Calculated properties

Calculations on gaseous TaCl5(NHMe2) (name: pentachloro(dimethylamine)tantalum) with binary-encounter-Bethe (BEB) theory on Hartree-Fock orbitals with an ωB97M-V threshold (remark: not checked against measurements; its ionization threshold is unsure; Hartree-Fock's electronic state may differ from DFT's) yield an electron-impact total ionization cross section (TICS) at 12 eV of 0.173 Å², an electron-impact total ionization cross section (TICS) at 15 eV of 2.36 Å², an electron-impact total ionization cross section (TICS) at 20 eV of 8.45 Å², an electron-impact total ionization cross section (TICS) at 30 eV of 17.1 Å², an electron-impact total ionization cross section (TICS) at 50 eV of 24.3 Å² and an electron-impact total ionization cross section (TICS) at 70 eV of 25.9 Å². With BEEF-vdW on rev-vdW-DF2 geometries, we obtain for an ordered monolayer of the thiol C11H22S (R-SH → RS* + H*, R = undec-10-enyl, H* on a surface anion) on bare α-Al2O3(0001) (2.56 molecules per nm², 1 per cell) (remark: this kind of calculation missed its lab check; such changes were mostly too negative) a ΔWF upon coating (vacuum-level offset, band bending not included) of 0.77 eV. With LAK on r2SCAN geometries, we obtain for an In atom (bonded to 5 O; 2.07 Å from the defect) at an O vacancy (charge +2; the missing O was bonded to 2 In and 1 Ga; nearest metals In at 2.1 Å, In at 2.4 Å, Ga at 2.6 Å, Ga at 3.6 Å and In at 3.7 Å) in amorphous In-Ga-O with In:Ga = 1:1 (remark: such values missed their lab check, which had only other elements; a learned potential made the glass; includes a lasting rearrangement of the glass) a quadrupole coupling constant C_Q of ¹¹⁵In of -266 MHz. With r2SCAN+rVV10, we obtain for the reaction [C2H3O2]* + AlMe3 → Me* + [C2H3O2]AlMe2* (AlMe3 = trimethylaluminium) at a full inhibitor layer of acetic acid (bound by AcOH → C2H3O2* + ½ H2; 6.7 per nm²) on clean Cu(111) surface (1.48 nm² supercell) (remark: not checked against measurements) a ΔE, separated reactants → adsorbed products of -1.65 eV. Calculations on an interstitial O2 molecule in amorphous In-Ga oxide (In:Ga = 3:1) (at a site beside a void where it rests at charge 0 as a triplet O2 molecule, with O bonded to no metal, and O bonded to no metal) with DFT-r2SCAN (remark: a learned potential made the glass; not checked against measurements, and a related check on crystals missed; one site in one model) yield an E_CBM - E(0/2−) of 0.14 eV, an E_CBM - E(0/−) of 0.36 eV and an E_CBM - E(−/2−) of -0.09 eV. Calculations on the reaction CHNH2* → NH2* + CH* on Al-terminated γ-TiAl(110) with harmonic transition-state theory on rev-vdW-DF2 (remark: this method missed its lab check on barriers) yield a base-10 logarithm of the forward reaction rate constant in s⁻¹ at 200 °C of 8.5, a base-10 logarithm of the forward reaction rate constant in s⁻¹ at 300 °C of 9.3, a base-10 logarithm of the forward reaction rate constant in s⁻¹ at 400 °C of 10.0 and a log10(k_rev/s⁻¹) at 300 °C, per site at unit coverages of -3.4. With DFT-r2SCAN, we obtain for a neutral vacancy on the Ta sublattice (V_Ta) in tantalum hemicarbide (space group P3̄m1) (chemical potentials bounded by the elemental phases or spontaneous vacancy formation, competing compounds not considered) (remark: not checked against measurements) a formation energy under Ta-rich conditions of 5.46 eV and a formation energy under C-rich conditions of 4.36 eV. Calculations on cation-codoped polar orthorhombic ZrO₂ containing Lu (6.25% of cation sites) and Nb (6.25% of cation sites) (fully relaxed (zero stress), one Zr₂₈Lu₂Nb₂O₆₄ SQS realization, single ferroelectric domain, Voigt axes 1 ∥ long lattice vector and 3 ∥ P counted from fluorite) with DFT-PBEsol (remark: not checked against measurements) yield an e33 of -1.55 C m⁻², an e31 of -1.73 C m⁻², an e32 of -1.80 C m⁻², an e15 of -0.27 C m⁻² and an e24 of 0.82 C m⁻². With DFT-PBEsol, we obtain for Pca2₁ ZrO₂ (stress-free, uniform polarization reversal through the tetragonal structure) a ½ΔP on switching, c-axis component of 54.5 μC/cm2. With HSE06 ΔSCF on r2SCAN geometries, we obtain for an In atom (with a share of the trapped electrons; neighbours O at 2.15, 2.16, 2.30, 2.37 and 2.48 Å; nearest metal In at 2.82 Å; 2.36 Å from the defect) at interstitial H (charge -1; as a hydroxyl; nearest metals In at 2.4 Å, Zn at 2.5 Å, In at 2.5 Å, In at 2.8 Å and In at 2.9 Å) in amorphous In-Ga-Zn-O (In:Ga:Zn = 4:1:1) (remark: not checked against measurements; a learned potential made the glass; metals trap two of the electrons, and in HSE06 such forms are almost never as stable as charge +1; includes a lasting rearrangement of the glass; without the cell's charged background, about 0.2 eV higher per unit of positive charge) an In 3d core-level binding energy shift relative to the In average in the defect-free film of -0.26 eV. Calculations on heavily Hf-doped ZnO (P6₃mc) at a doping level of 5.9×10²⁰ cm⁻³ (1.39% of Zn replaced) (neutral dopants arranged periodically, fixed undoped r2SCAN cell, without spin-orbit interaction) with LAK on r2SCAN geometries (remark: not checked against measurements) yield a doping-induced valence band edge shift (aligned at the host cores) of -0.010 eV, a VBM spectral weight of 92 %, a proportion of the VBM wavefunction residing on Hf of 0.0 %, an E_C(doped) − E_C(undoped) with the host cores aligned of -0.030 eV, a remaining spectral weight at the bottom of the conduction band of 99 % and a hafnium character of the conduction band edge of 0.9 %. With r2SCAN+rVV10, we obtain for HCOOH/H/Si₀.₅Ge₀.₅(100)-(2×1) with 1 ML H, i.e. one H per surface dimer atom (coverage 0.82 per nm², reacted: CH3O2 (with H from the surface, on Si)) (remark: not checked against measurements; one random arrangement of the alloy; other products may be lower) a reactive adsorption energy from the gas (negative if exothermic) of -1.10 eV. With r2SCAN+rVV10, we obtain for the etch step (*N)2SiF2 + HF(g) + MeOH(g) → (*N)SiF3 + *NH + CH3OH(g) (HF breaking the Si-N back bond, with MeOH as the proton's relay; once the site has reacted with 1 HF; the site also has a dative bond to *NH2) on β-Si3N4(0001) with 6.0 NH2 and 6.0 NH per nm² (1.50 nm² cell) (remark: not checked against measurements; a lower adsorbed state, with the proton already passed, may exist) an energy change on co-adsorbing the two unreacted molecules (negative means bound) of -1.36 eV. Calculations on the hop of a single Mo impurity into an adjacent Au vacancy in gold (space group Fm3̄m) (jump vector (0, 0.5, 0.5) in fractional coordinates, jump length 2.92 Å) with RPBE (remark: not checked against measurements; sensitive to the k-points; not relaxed in its magnetic state; may depend on the cell's size) yield an activation barrier for the jump of 0.96 eV. With DFT-r2SCAN, we obtain for amorphous indium gallium zinc oxide (In:Ga:Zn = 3:2:1 in atomic ratio) with interstitial chlorine (charge -1, as a chloride ion, with Cl bonded to In at 2.59 Å, In at 2.86 Å) (remark: a learned potential made the glass) a highest harmonic vibrational frequency of the defect atoms (host fixed) of 246 cm-1 and a Bader charge on that Cl atom of -0.68 e. Calculations on the reaction Si-H* + HfCl4 → Si-HfCl3* + HCl (ligand exchange on a hydrogen-ended surface) on Si(100)-(2×1)-H with singly H-terminated dimer atoms (1.18 nm² surface cell) with r2SCAN+rVV10 yield a Hf-Si bond length of the newly formed bond in the product of 2.65 Å.